Calculated properties

Crystal; Space group; Theory; V/N [Å³ per atom]
Ni5Cu3; Cmmm; r2SCAN; 10.8